1. polar orthorhombic (Pca21) Hf0.75Zr0.25O2 with Ti on 3.12% of the cation sites, stress-free, one quasi-random Hf23Zr8TiO64 cell, uniform polarization reversal with the polar and spacer layers swapping roles: r2SCAN (remark: the same calculation in r2SCAN+rVV10 missed its lab check; another path to the same state is lower; real films switch at far lower fields) E_c,int from the path's maximum slope, forward direction 14.0 MV/cm, E_c,int from the path's maximum slope, backward direction 13.8 MV/cm
2. alpha-Al2O3 in R-3c, C on O's site next to Zn on Al's site, charge +2, spin 1/2, about C1 symmetry: r²SCAN on HSE06 geometries net spin magnetization summed over all Al sites 0.06 electrons, net spin magnetization summed over all C sites 0.60 electrons, net spin magnetization summed over all O sites 0.29 electrons, net spin magnetization summed over all Zn sites 0.05 electrons
3. addition MoOCl4(g) + HCOOH(g) → Mo(HCOO)(OH)Cl4(g): CCSD(T)//ωB97X-D3(BJ) (remark: not checked against measurements; its basis overbinds saddles with such heavy atoms, so the barrier is probably too low) Δ‡H at 298 K (singlet PES, referenced to separated reactants) 110.1 kJ mol⁻¹
4. Rh interstitial in a-HfAl2O5, Fermi level at mid-gap: DD-PBE0 on r²SCAN geometries (remark: not checked against measurements; a learned potential made the glass) energetically favoured charge state 1 e
5. amorphous In-Ga-Zn oxide (In:Ga:Zn = 1:4:1), O atom (bonded to 1 In, 1 Ga and 1 Zn at 1.79 to 2.09 Å), defect-free, quenched sample 7: HSE06 on r²SCAN geometries (remark: such values missed their lab check; a learned potential made the glass) NQCC C_Q for ¹⁷O -5.17 MHz
6. zinc-blende indium monophosphide, Fe_In defect, charge -1, spin 2, about D2d symmetry, nucleus: In with 4 P at 2.54 to 2.57 Å, 4.13 Å from the atom with the most spin, mean of 8 alike: r²SCAN on HSE06 geometries (remark: the isotropic part lacks core polarization; in a test radical the isotropic part was over 25% off the all-electron value) ¹¹⁵In isotropic hyperfine constant 7.31 MHz, ¹¹⁵In dipolar hyperfine coupling T (A∥ = A_iso + 2T) 0.74 MHz
7. HfAl2O5 glass, one N2 molecule, at one cell's lowest site, centred 2.12 Å from the nearest atom of the undisturbed glass, closest contact N to O 2.40 Å: rev-vdW-DF2 on r²SCAN+rVV10 geometries (remark: not checked against measurements; a learned potential made the glass; for the intact gas, which may also react with the glass) energy of solution from the gas phase (negative if energetically favourable) 0.93 eV
8. N_O near the SiO2/Al0.25Ga0.75N polar-face interfaces, 1.2 Å into the amorphous SiO2 from interface 2, the N face, (000-1), of Al0.25Ga0.75N against SiO2, at a site bonded to 2 Si: TASK (remark: one site in one model; includes a wider rearrangement of the stack; not converged with the cell's size; the same calculation in HSE06 missed its lab check) disproportionation energy U_eff for 2 D^q → D^(q+1) + D^(q−1), q = +2 1.02 eV, disproportionation energy U_eff for 2 D^q → D^(q+1) + D^(q−1), q = +1 2.00 eV, disproportionation energy U_eff for 2 D^q → D^(q+1) + D^(q−1), q = 0 -0.81 eV
9. polar o-phase HfO2 (Pca21, No. 29) with Se at an anion-site fraction of 3.12%, stress-free, Hf32O62Se2 cell, uniform polarization reversal with oxygen crossing the cation planes, through Pbcm: r²SCAN+rVV10 (remark: this method missed its lab check; real films switch at far lower fields) E_c,int from the path's maximum slope, forward direction 13.0 MV/cm, E_c,int from the path's maximum slope, backward direction 12.9 MV/cm
10. additional F atom in a-Al60Ti40, mean over cells, no tunneling: RPBE + harmonic transition-state theory on rescaled r²SCAN geometries and vibrations (remark: not checked against measurements; the chain of hops may not join up in DFT; for H in metallic glasses such barriers are mostly above the measured ones; a learned potential made the glass; may be off by several orders of magnitude) log10 of the diffusion coefficient in m²/s at 25 °C -29.0, log10 of the diffusion coefficient in m²/s at 100 °C -24.5, log10 of the diffusion coefficient in m²/s at 400 °C -16.3
11. dinickel silicide in Pnma, beryllium diffusion by exchange with a vacancy, on Ni's site, paired with a vacancy of Ni, axes b < a < c: PBEsol on r²SCAN geometries (remark: not checked against measurements; activation energies built on it missed their lab check) migration energy along [010] 1.32 eV, upper limit of the migration energy within the (001) plane 1.57 eV, upper bound on the migration barrier for three-dimensional diffusion 1.57 eV, energy of the highest solute–vacancy exchange transition state above the lowest-energy solute–vacancy pair 1.21 eV
12. amorphous Ga-Zn oxide (Ga:Zn = 1:1), O atom (bonded to 2 Ga and 1 Zn; 3.59 Å from the defect) at interstitial H (charge -1; as a hydroxyl; nearest metals Zn at 2.4 Å, Ga at 2.5 Å, Ga at 2.6 Å, Zn at 2.7 Å and Ga at 3.0 Å): HSE06 on r²SCAN geometries (remark: such values missed their lab check; a learned potential made the glass; metals trap two of the electrons; includes a lasting rearrangement of the glass) NQCC C_Q for ¹⁷O 5.23 MHz
13. a-InZnO (In:Zn = 5:1), O atom (bonded to 3 In; 3.16 Å from the defect) at interstitial H (charge +1; as a hydroxyl; nearest metals In at 2.6 Å, In at 2.8 Å, In at 2.9 Å, In at 2.9 Å and In at 3.1 Å): r2SCAN (remark: not checked against measurements; a learned potential made the glass; without the cell's charged background, about 0.2 eV higher per unit of positive charge; with the core hole its sign may differ) O 1s binding energy shift without final-state effects, relative to the O average in the defect-free film -0.07 eV, initial-state O 1s core-level shift (CLS) from the same atom's binding energy in the pristine structure 0.42 eV
14. a-In–Ga–Zn–O with cation ratio In:Ga:Zn = 3:1:2, Ga atom (bonded to 4 O; 2.86 Å from the defect) at an O vacancy (charge 0; the missing O was bonded to 3 In and 1 Ga; nearest metals In at 1.9 Å, In at 2.1 Å, In at 2.3 Å, Ga at 2.9 Å and Zn at 3.3 Å): r2SCAN (remark: such values missed their lab check; a learned potential made the glass) C_Q (e²qQ/h) of ⁷¹Ga 27.9 MHz, asymmetry η_Q of the quadrupole coupling tensor 0.45
15. a-InGaO (In:Ga = 1:5), O atom (bonded to 2 In and 2 Ga; 3.48 Å from the defect) at interstitial H (charge -1; as a hydroxyl; nearest metals Ga at 2.2 Å, Ga at 2.3 Å, Ga at 2.3 Å, Ga at 2.6 Å and Ga at 2.7 Å): LAK on r²SCAN geometries (remark: such values missed their lab check; a learned potential made the glass; metals trap two of the electrons, and in HSE06 such forms are almost never as stable as charge +1; includes a lasting rearrangement of the glass) NQCC C_Q for ¹⁷O 1.25 MHz
16. gaseous ZrCpH2, name: (cyclopentadienyl)dihydridozirconium: binary-encounter-Bethe (BEB) theory on G0W0 levels//ωB97X-D3(BJ) (remark: not checked against measurements) 8 eV total electron ionisation (EI) cross-section 0.251 Å², 10 eV total electron ionisation (EI) cross-section 0.824 Å², 12 eV total electron ionisation (EI) cross-section 2.46 Å², 15 eV total electron ionisation (EI) cross-section 4.93 Å², 20 eV total electron ionisation (EI) cross-section 8.96 Å², 30 eV total electron ionisation (EI) cross-section 14.2 Å²
17. H-terminated Si(111) (one H per surface Si atom), etch step (*Si)SiI3 + I2(g) → *SiI + SiI4(g) (I2 breaking the last Si-Si back bond; once the site has reacted with 2 HI), 1.15 nm² cell: r²SCAN+rVV10 (remark: this method missed its lab check on barriers; a higher saddle may lie on the way; a lower path may exist; may include the relief of strain in an etched pit; other bonds change too; the etchant has already bound at the start; the saddle covers only part of the step; the saddle may be that of another motion) energy barrier for the reverse reaction, starting from an intermediate 2.82 eV
18. β-trisilicon tetranitride, Al_i defect, charge +3: PBEsol (partly with r²SCAN force constants) + T-matrix (remark: not checked against measurements; the defect's scattering is probably a little low; a charged defect's resonance can depend on the cell's size; this method makes the pure crystal's conductivity far too high) lowest resonance frequency in phonon scattering from the phase shifts, including broad resonances 4.0 THz
19. gas-phase ion-pair formation e⁻ + AsMe2(NEt2) → AsMe(NEt2)⁺ + CH3⁻ + e⁻: PBE0-D3(BJ)//ωB97X-D3(BJ) (remark: not checked against measurements) thermodynamic threshold energy at 0 K 8.80 eV
20. bare AlN(10-10), ordered monolayer of the carboxylic acid C19H38O2 (R-COOH → RCOO* + H*, R = octadecyl, H* on a surface anion), 3.24 molecules per nm², 1 per cell: r²SCAN+rVV10 on rev-vdW-DF2 geometries (remark: this kind of calculation missed its lab check; such changes were mostly too negative) vacuum level shift ΔE_vac on coating, excluding band bending -1.50 eV
21. Si-terminated HfSi(210) slab with CO adsorbed (bulk axes b < c < a): detailed balance with unit sticking on optB88-vdW//rev-vdW-DF2 (remark: the same calculation in rev-vdW-DF2 missed its lab check on binding energies) log10(k_d/s⁻¹) for desorption at 200 °C 2.2, log10(k_d/s⁻¹) for desorption at 300 °C 4.6, log10(k_d/s⁻¹) for desorption at 400 °C 6.3
22. diamond-cubic germanium in Fd-3m, Ga_Ge–In_Ge center, net spin 0 μB at charge 0 and 1 μB at charge -1: HSE06 (remark: the pair isn't bound at some charges; from an extrapolated curve; such values missed their lab check) reorganization energy in charge state 0, from the optimized geometry of charge state -1 0.11 eV, S (q = 0, from the q = -1 geometry) 8.0
23. amorphous In-Zn oxide (In:Zn = 1:1), Zn atom (bonded to 5 O; to 4 O without the defect; 3.30 Å from the defect) at interstitial H (charge -1; as a hydroxyl; nearest metals Zn at 2.3 Å, In at 2.5 Å, Zn at 2.5 Å, Zn at 2.7 Å and In at 3.0 Å): r2SCAN (remark: such values missed their lab check; a learned potential made the glass; it may ionize in a larger cell; metals trap two of the electrons, and in HSE06 such forms are almost never as stable as charge +1; includes a lasting rearrangement of the glass) C_Q(⁶⁷Zn) -19.2 MHz, asymmetry η_Q of the quadrupole coupling tensor 0.88
24. fourth intermediate in the aqueous cleavage of the Ge-N bond of GeF3-NHGe(OH)3 (a cluster model of the oxidised surface of a nitride of Ge) by HF, 3 further explicit waters, etchant at 1 mol/L, associative path; at this point: adduct: B3LYP-D4/C-PCM Ge–N distance to the leaving group 2.064 Å, new Ge–O bond length 1.866 Å, angle θ between the newly formed bond and the bond to the leaving group (LG) 89 °